First-principles data

crystal & space group & case & theory & remark & result \\
\hline
(100)-oriented HfF₄ surface & - & ligand transfer F* + SiCl4 → Cl* + SiFCl3, which hands Cl to a top Hf atom (originally bonded to 6 F; already with 2 Cl in place of as many F), 1.52 nm² surface cell & r²SCAN+rVV10 & - & net Bader charge on the reacting Hf atom at the saddle point 2.74 e; net Bader charge on the reacting F atom at the saddle point -0.84 e; net Bader charge on the reacting Si atom at the saddle point 3.02 e; net Bader charge on the reacting Cl atom at the saddle point -0.67 e \\
6-atom niobium nucleus on clean θ-TaN(0001) (Ta-terminated) & - & most stable flat-lying geometry & DFT-PBEsol & - & min. d(Nb–Nb), intracluster 2.38 Å; distance to the nearest surface Ta atom 2.57 Å; Bader net charge on the supported cluster (positive = electron-deficient) -0.33 e; Hirshfeld-partitioned net spin moment on the supported cluster 0.0 μB; adhesion energy of the cluster to the support, without cluster relaxation energy (positive = attractive) 21.55 eV \\
aqueous oxidation of the Si-B bond of SiF3-BH3⁻ (a cluster model of boron-doped silicon) by peracetic acid & - & reactants plus 3 explicit H2O, etchant conc. 1 M, multistep oxidative route & r²SCAN-D4/SMD//B3LYP-D4 & this method missed its lab check; the change with temperature is unreliable & common logarithm of the transition-state theory (TST) rate per bond per second in 1 molar etchant at 80 °C -0.5 \\
amorphous InZnO_x (In/Zn = 5/1) & - & Zn atom (bonded to 3 O; to 4 O without the defect; 2.51 Å from the defect) at interstitial H (charge -1; as a hydroxyl; nearest metals Zn at 2.4 Å, Zn at 2.4 Å, Zn at 2.5 Å, In at 2.5 Å and In at 3.1 Å) & DFT (r2SCAN) & such values missed their lab check; a learned potential made the glass; metals trap two of the electrons, and in HSE06 such forms are almost never as stable as charge +1; includes a lasting rearrangement of the glass; the sign means little, as η is near 1 & zinc-67 quadrupolar coupling C_Q 14.9 MHz; asymmetry ηQ of the quadrupole coupling tensor 0.90 \\
reaction HCHO* → HCO* + H* on Ru(0001) precovered with 1.3 COD per nm² & - & 1.59 nm² cell, cod: 1,5-cyclooctadiene & r²SCAN+rVV10//rev-vdW-DF2 & the same calculation in rev-vdW-DF2 missed its lab check on clean surfaces' barriers; the clean surface's cell may differ in width & transition-state destabilisation relative to the clean surface, both energies referenced to the gas (positive = less stable) 0.12 eV \\
clean Si(001)-(2×1) under +3.0% biaxial strain & - & neutral In atom on Si's site, 2.51 nm² surface cell & RPBE//r²SCAN+rVV10 & r2SCAN+rVV10 missed its lab check; a bare dimer is flat rather than buckled in some state; a structure isn't fully relaxed; its electronic state is in doubt; on this stretched face a flat dimer may be lower; the reference has a trapped carrier, so it depends on that one's depth & segregation energy from the ninth to the fourth atomic layer (between the dimer rows), negative if favourable -0.41 eV \\
m-HfO₂ & - & complex formed by a substitutional Ca impurity at the Hf site and a substitutional Si impurity at the Hf site (Ca_Hf–Si_Hf), charge -1, spin 1/2, about C1 symmetry, nucleus: Si with 5 O at 1.67 to 1.84 Å, part of the defect, 1.73 Å from the atom with the most spin & hybrid DFT (HSE06) & this charge is never the stable one & Voronoi spin population of the atom -0.004 electrons; atomic s spin population ρs (PAW sphere) -0.002 electrons; net p-electron spin within the atom's projector augmented-wave sphere -0.004 electrons; Nd↑ − Nd↓ in the atom's PAW sphere 0.001 electrons \\
MoN & Pnma, #62 & phosphorus trapped by the molybdenum vacancy, P at a site neighboring 3 N & RPBE on rescaled r²SCAN geometries & not checked against measurements; the small cell strains the interstitial, raising its energy & binding energy of interstitial phosphorus to the vacancy excluding ZPE (positive for attraction) 1.52 eV; P–vacancy binding energy (relative to interstitial P, positive for attraction, with r2SCAN ZPE correction) 1.54 eV \\
densified amorphous SiO2 & - & reaction Si-O + NH3 → Si-NH2 + H-O of one molecule with one Si-O bond, at one 1.61 Å bond picked as typical, with the attacked Si bonded to 4 O, and the leaving O to 2 Si at an angle of 148° to the bond, before the molecule comes & r²SCAN+rVV10 & the glass is a bond-switching model & net Bader charge of the silicon atom under attack 3.28 e; net atomic charge of the leaving O from Bader analysis -1.64 e \\
oxygen vacancy with incorporated hydrogen near the interface between amorphous Al₂O₃ and the amorphous InGaZnO₄ beneath it & - & 2.0 Å from interface 1 on the amorphous Al₂O₃ side & hybrid DFT (HSE06) & one site in one model; the defect moves or rebonds away from this site; a lower structure may be missing; the passivant doesn't stay bonded at the defect; binding against interstitial H probably comes from the glass's unlike sites, not an attraction; includes a wider rearrangement of the stack; its depth differs with its charge; not checked against measurements & E_bind (> 0 if bound) relative to interstitial H 5.2 Å into amorphous Al₂O₃, EF at mid-gap (a-InGaZnO₄) 0.39 eV \\
bare (111)-oriented Ir & - & band of the antisymmetric N-C stretch of CH3 bonded to N (mixed with the rock of CH3 bonded to N; the higher in wavenumber of 2 such; one mode per cell) at the reacting site before the step NMe2* + H* → HNMe2 (earlier: HNMe2 dissociates at a bond to H), cell area 1.0 nm² & rev-vdW-DF2 & such values missed their lab check in r2SCAN+rVV10 & harmonic vibrational frequency 1106 1/cm \\
Si on Ga's site with added H near the interface of Al2O3 on GaN(0001) & - & Ga-face GaN(0001)/Al₂O₃, interface no. 1, 0.9 Å on the GaN side & DFT (r2SCAN) & one site in one model; the passivant doesn't stay bonded at the defect; the same calculation in HSE06 missed its lab check & Et − Ev (+2/0), GaN 2.07 eV \\
gaseous BCl2(NiPr2) & - & name: dichloro(diisopropylamino)borane & binary-encounter-Bethe (BEB) theory on G0W0 levels//ωB97X-D3(BJ) & not checked against measurements & total electron ionization cross section at 10 eV 0.0553 Å²; total electron ionization cross section at 12 eV 0.527 Å²; total electron ionization cross section at 15 eV 3.19 Å²; total electron ionization cross section at 20 eV 9.63 Å²; total electron ionization cross section at 30 eV 18.9 Å²; total electron ionization cross section at 50 eV 26.5 Å² \\
alpha-Al₂O₃ & R-3c, #167 & substitutional Se impurity at the O site (Se_O), charge +1, spin 1/2, about C2 symmetry, nucleus: Al with 5 O at 1.76 to 2.12 Å and 1 Se at 2.33 Å, 2.33 Å from the atom with the most spin, mean of 2 alike & DD-PBE0 on HSE06 geometries & this charge is never the stable one; the isotropic part lacks core polarization & isotropic component of the aluminum-27 hyperfine interaction 9.36 MHz; axial part b of the aluminum-27 hyperfine interaction (A∥ = A_iso + 2b) 3.56 MHz \\
amorphous In-Ga-Zn oxide (In:Ga:Zn = 1:3:6) & - & Zn atom (bonded to 4 O at 1.94 to 2.04 Å), defect-free, quenched sample 5 & DFT (r2SCAN) & such values missed their lab check; a learned potential made the glass; the sign means little, as η is near 1 & zinc-67 quadrupolar coupling C_Q -17.9 MHz; asymmetry ηQ of the quadrupole coupling tensor 0.96 \\
H-decorated V_O near the interface between the (001) face of monoclinic HfO₂ and amorphous SiO₂ & - & d = 0.5 Å from interface 2 into m-HfO₂ & DFT (r2SCAN) & one site in one model; includes a wider rearrangement of the stack; the passivant doesn't stay bonded at the defect; its depth differs with its charge; not checked against measurements & binding energy (positive if bound) relative to interstitial H 3.2 Å into the amorphous SiO2 (Fermi level at the VBM of monoclinic HfO2) -0.56 eV \\
N vacancy with added 2 F near the interface of pseudomorphic Al0.25Ga0.75N on GaN(0001) & - & Ga-face GaN(0001)/Al₀.₂₅Ga₀.₇₅N, interface no. 1, 1.6 Å on the GaN side & hybrid DFT (HSE06) & one site in one model; not checked against measurements & total energy gain from adding 2 free F atoms, charge state +1 throughout 8.13 eV; Eb(2 F), free-atom reference, positive if bound, EF at EV(GaN) 7.22 eV; E_bind (positive = bound) referenced to 2 F atoms in vacuum, EF = (E_VBM + E_CBM)/2 of GaN 8.13 eV; binding energy vs. 2 free F atoms (bound if > 0), Fermi energy at the conduction-band minimum of GaN 7.93 eV \\
bare NiSi(010), in the setting Pnma, whose b is the shortest axis & - & C atom (bonded to 3 H and C; one of 2 alike) of intact adsorbed AlMe2(OiPr), coverage 0.44 per nm² & PBEsol ΔSCF on r²SCAN+rVV10 geometries & its lab check passed, but had no case like this; the thin slab distorts; the surface is metastable, as it has a lower form; at best metastable, as a reacted form is lower & C 1s binding energy (referenced to the Fermi level, calibrated to one measured line) 285.01 eV \\
Si-I & - & complex formed by substitutional Au and interstitial Cr (Au_Si–Crᵢ), charge -1, spin 2, about Cs symmetry, nucleus: Si with 4 Si at 2.31 to 2.36 Å, 4.8 Å from the atom with the most spin, mean of 2 alike & DD-PBE0 on HSE06 geometries & sensitive to the k-mesh; the isotropic part lacks core polarization & isotropic hyperfine constant a(²⁹Si) -9.63 MHz; axial spin-dipolar term b of the ²⁹Si A-tensor (A∥ = a_iso + 2b) -0.33 MHz \\
a-InGaZnO₄ obtained at a quenching rate of 270 K ps⁻¹ & - & O atom (neighbours Zn at 2.05 Å (which has 4 O), In at 2.13 Å (5 O), In at 2.14 Å (5 O), In at 2.24 Å (5 O)), non-defective cell, melt-quench realization 8, spectrum broadened by 1 eV, photon energies calibrated using the experimental ZnO peak & r²SCAN with half a core hole & such values missed their lab check; a learned potential made the glass & oxygen K-edge XAS onset (0.25 Mb cross-section threshold) 531.72 eV; absorption-weighted mean photon energy ⟨E⟩ at the O K edge from 528 to 548 eV 538.16 eV; oxygen K-edge absorption peak energy (1st of 3 peaks) 533.5 eV; O K-edge NEXAFS peak energy (2nd peak out of 3) 537.9 eV; energy position of peak 3 of 3 in the O K-edge absorption spectrum 542.8 eV \\
I/InP(110) with 2.7 I atoms nm⁻² adsorbed on the originally clean surface & - & 1.47 nm² surface cell & RPBE//r²SCAN+rVV10 & a rebuilt layer, which a real surface needn't reach; r2SCAN+rVV10 missed its lab check on level shifts & ΔE_vac vs. the unmodified surface (referenced to the potential deep in the slab) 0.69 eV \\
H_i near the SiO₂/GaN interfaces (polar faces of GaN) & - & in GaN, 4.8 Å from interface 2 on its N face (000-1) facing SiO₂, relaxed with 1 N bond(s) at charge +1 and 3 Ga bond(s) at charge -1 & hybrid DFT (HSE06) & one site in one model; a metastable level; this method missed its lab check & defect transition level above the valence band of GaN for charge 0 → -1, without lattice relaxation after the transition 3.08 eV; Franck-Condon shift in the final state of the 0 → -1 charge transition 1.10 eV; defect transition level above the valence band of GaN for charge -1 → 0, without lattice relaxation after the transition 1.09 eV; Franck-Condon shift in the final state of the -1 → 0 charge transition 0.89 eV; mass-weighted distortion ΔQ (0/-1) 2.3 amu^½ Å \\
SnS₂ & P-3m1, #164 & 1T polytype, shearing of (0001) planes in the [1-100] direction, other stresses allowed to relax & r²SCAN+rVV10 & the indices depend on the axes' setting, which may be turned 180° about c from the usual one & strain energy at 8.6% shear strain 3.2 meV per atom; strain energy at 9.2% shear strain 3.6 meV per atom; strain energy at 10.5% shear strain 4.2 meV per atom; strain energy at 14% shear strain 5.7 meV per atom \\
bixbyite In2O3 & Ia-3 & C on O's site next to interstitial H, charge 0, spin 1/2, about C1 symmetry, nucleus: In with 5 O at 2.12 to 2.22 Å, 1 H at 2.21 Å and 1 C at 2.48 Å, 2.48 Å from the atom with the most spin & r²SCAN on HSE06 geometries & this charge is never the stable one; the isotropic part lacks core polarization & Fermi contact hyperfine parameter a of ¹¹⁵In -1.27 MHz; anisotropic ¹¹⁵In hyperfine interaction constant b (A∥ = a + 2b) 21.9 MHz \\
zinc-blende GaAs & F-43m, #216 & complex formed by a substitutional Si impurity at the Ga site and interstitial H (Si_Ga–Hᵢ), +1 charge state, S = 1/2, near-C3v symmetry & r²SCAN on HSE06 geometries & this charge is never the stable one & total arsenic spin population 0.63 electrons; total gallium spin population 0.10 electrons; total hydrogen spin population 0.13 electrons; total silicon spin population 0.14 electrons \\
Ti₃SiC₂ & P6₃/mmc, #194 & vacancy-mediated migration of Zn, on the Si sublattice, in a pair with one Si vacancy & RPBE on r²SCAN geometries & the same calculation in r2SCAN missed its lab check; diffusion in real samples may be far faster & activation energy for diffusion including the vacancy formation energy relative to bulk silicon 2.76 eV \\
second intermediate formed when OH⁻ with N(CH₃)₄⁺ cleaves the Ge–Si bond of the SiGe cluster model GeH₂(OH)–SiH₃ in water & - & 3 further explicit waters, etchant at 1 mol/L, its parts already together, associative path; at this point: with the bond broken and a new group on the center & ωB97M-V/SMD//B3LYP-D4 & - & IAO atomic charge at the Ge centre 1.15 e; partial charge on the leaving silicon from intrinsic atomic orbital analysis -0.29 e \\
initially bare hexagonal La2O3(0001), after replacing 7.5 O per nm² by 2 F each & - & 1.20 nm² cell & r²SCAN+rVV10 & a rebuilt layer, which a real surface needn't reach & broken back-bond count per simulation cell 12 \\
ZrC & Fm-3m, #225 & Re dissolved, rich limits from the elemental reference phases or the onset of spontaneous vacancy formation, neglecting secondary compound phases & optB86b-vdW on r²SCAN geometries & the same calculation in r2SCAN missed its lab check; this route is in doubt & equilibrium activation energy for diffusion by the Zr vacancy mechanism, relative to its most stable site (Zr-rich limit) 11.64 eV; C-rich equilibrium activation enthalpy of diffusion via V_Zr, with its most stable site as the zero of energy 10.45 eV \\
reaction Ni(tmeda)Cl2(g) + CH3CH2OH(g) → Ni(s) + tmeda(g) + CH3CHO(g) + 2 HCl(g) & - & tmeda: tetramethylethylenediamine & ωB97M-V with measured sublimation enthalpies & this method missed its lab check & reaction enthalpy ΔH at T = 298 K 1.91 eV \\
RhF₆* → RhF₅* + F* on Rh(111) precovered with 5.0 C₂H₅/nm² & - & surface cell area 1.01 nm² & r²SCAN+rVV10//rev-vdW-DF2 & the same calculation in rev-vdW-DF2 missed its lab check on clean surfaces' barriers; any barrier to entering the layer is left out; the slab's lower magnetic state isn't used & energy of the activated complex relative to the reactant in the gas phase -4.49 eV \\
the aqueous cleavage of the Ge-H bond of GeH3-H by water (helped by H3PO4) & - & 3 further explicit waters, etchant at 1 mol/L, direct path with no adduct & LC-ωPBE-D3(BJ)/SMD//B3LYP-D4 & this method missed its lab check; the change with temperature is unreliable; ωB97M-V's barriers for Ge and SiGe are far above those from measured etch rates & common logarithm of the transition-state theory (TST) rate per bond per second in 1 molar etchant at 80 °C -12.4; common logarithm of the transition-state theory (TST) rate per bond per second in 1 molar etchant at 160 °C -9.0 \\